Simulation summary

crystal  space group  system  theory  remark  result
the reaction Mo(CH2CHCHCH2)3* → Mo(CH2CHCHCH2)2(CH2CHCCH2)* + H* on Mo(110) precovered with 9.1 CO per nm²  -  1.75 nm² cell  rev-vdW-DF2  this method missed its lab check on clean surfaces' barriers; any barrier to entering the layer is left out  saddle-point energy with respect to the gaseous reactant 0.08 eV
zirconium disilicide  Cmcm, no. 63  migration of the manganese interstitial, axes c < a < b  RPBE on r2SCAN geometries  not checked against measurements  migration energy in the (010) plane 3.65 eV; upper limit on the migration energy for diffusion in all three dimensions 5.34 eV; solution energy at the highest saddle point, relative to bulk Mn 3.16 eV